Simulation summary

crystal; case; theory; remark; Mo 3d5/2 BE (vs. E_F, one-point calibration to experiment) [eV]; Mo 3d5/2 binding energy shift relative to the substrate peak [eV]
clean Mo(110); "surface Mo atom (bonded to 10 Mo, and to I of the adsorbate; level with the adsorbate-free surface's top heavy atom; one of 3 alike) beside reacted HI (split into I (on Mo) and H (on Mo)), 0.89 nm⁻² coverage"; RPBE ΔSCF on r2SCAN+rVV10 geometries; "its lab check passed, but had no case like this; other products may be lower"; 227.66; -0.23